First-principles data

According to HISS, an N vacancy with added H near the interface of SiO2 on the polar faces of GaN (1.3 Å into the GaN from interface 1, the Ga face, (0001), of GaN against SiO2) (remark: one site in one model; a metastable level in HSE06; includes a wider rearrangement of the stack; its depth differs with its charge; the same calculation in HSE06 missed its lab check) has a +2/+1 CTL relative to the GaN VBM of 3.20 eV and a +1/0 CTL relative to the GaN VBM of 1.77 eV. According to HISS, C on Ga's site with added H near the interface of Si3N4 on the polar faces of GaN (0.5 Å into the GaN from interface 1, the Ga face, (0001), of GaN against Si3N4) (remark: one site in one model; a metastable level in HSE06; includes a wider rearrangement of the stack; the same calculation in HSE06 missed its lab check) has a +2/+1 CTL relative to the GaN VBM of 2.45 eV and a +1/0 CTL relative to the GaN VBM of 2.78 eV.